Computed values

TaHf₃Se₈, neutral antisite tantalum on the hafnium sublattice (TaHf) (site 2 of 2) in a sheet, 36-atom supercell by v2-sregTM => work function Φ 5.14 eV
AlTi₂HfN (110) (Cmcm), 8.9 Å thick by DFT-PBEsol => work function Φ 3.48 eV
YLa₃Te₄O₄ (C2) by DFT-PBEsol => computed band-gap energy 0.00 eV
CuFeI4 (C2), Mn substituting for Fe, 1 in 6 by DFT-PBEsol => total magnetization of the cell 1 μB, largest local spin magnetic moment μ_spin 3.906 μB
Co₂Yb (Fd3̄m), substitutional titanium on the ytterbium site (TiYb), 12.5% Ti doping by DFT-PBEsol (remark: 4f moments left out) => largest local spin magnetic moment μ_spin 0.902 μB
Sc₂MgO (112̄0) (R3m), 6.4 Å thick by v2-sregTM => mean density of states in a window of roughly ±0.2 eV centred on E_F 0.917 states/eV per atom
Nb2Co3Ag (Ama2), (010) surface, 12.4 Å film by DFT-HSE06 (remark: doubtful: it includes the strain energy of another functional's geometry) => surface energy σ 2.14 J/m^2
ZnHf₂C (P6₃/mmc), substitutional silicon on the carbon site (SiC), 1 in every 8 substituted by DFT-HSE06 (remark: doubtful: it includes the strain energy of another functional's geometry) => ΔE_sub 3.22 eV